DFT results

At the DFT-r2SCAN level, the NiAl(110)/O-terminated α-quartz SiO2(0001) coincidence interface with S substituted on Al sites (substituting on the most open Al site, one solute atom per 1.74 nm², matched at 15:8 surface cells, rotated by 30°, SiO2 strained by 2.9% and 0.8%) (remark: not checked against measurements; an idealized interface, with no sites tried inside the SiO2; the partner has distorted; a lower, rearranged form isn't counted; the solute relaxes over 1 Å off that site) shows an energy of the segregated solute minus that of the solute on a substitutional site in bulk NiAl of -2.46 eV.

According to DFT-r2SCAN, Zn substituting for Al at the Σ3 (112)[1-10] symmetric tilt grain boundary in CsCl-type NiAl (one solute atom per 0.80 nm²) (remark: not checked against measurements) has a solute segregation energy to the energetically preferred site from a substitutional site in bulk NiAl (negative if bound) of -0.19 eV.

According to DFT-r2SCAN, the S_Al substitutional defect at the NiAl(110)/Ru(0001) coincidence-lattice interface (substituting on the most compressed Al site, one solute atom per 0.93 nm², matched at 8:15 surface cells, rotated by 30°, Ru strained by -0.2% and -2.2%) (remark: not checked against measurements; an idealized interface, with no sites tried inside the Ru) has an energy of the segregated solute minus that of the solute on a substitutional site in bulk NiAl of -0.44 eV.

At the RPBE+D4 level, Al substituting for Ni at the coincidence interface of NiAl(110) with two sheets of graphene (one antisite atom per 1.04 nm², matched at 9:20 surface cells, rotated by 30°, graphene strained by 0.8% and -1.2%) (remark: not checked against measurements; an idealized interface, with no sites tried inside the graphene) shows a solute segregation energy to the energetically preferred site from a substitutional site in bulk NiAl (negative if bound) of -1.16 eV.

According to DFT-r2SCAN, P substituting for Ni at the coincidence interface of NiAl(110) with Si-terminated 3C-SiC(111) (substituting for Ni 1.2 Å from the interface plane, one solute atom per 1.16 nm², matched at 10:14 surface cells, rotated by 10.9°, SiC strained by 1.4% and -0.6%) (remark: not checked against measurements; an idealized interface, with no sites tried inside the SiC) has an energy of the segregated solute minus that of the solute on a substitutional site in bulk NiAl of -1.46 eV.

According to DFT-r2SCAN, Si substituting for Al at the coincidence interface of NiAl(110) with bcc Ta(110) (substituting on the most compressed Al site, one solute atom per 0.70 nm², matched at 2:3 surface cells, rotated by 0°, Ta strained by 0.1% and 0.1%) (remark: not checked against measurements; an idealized interface, with no sites tried inside the Ta) has an energy of the segregated solute minus that of the solute on a substitutional site in bulk NiAl of -0.04 eV.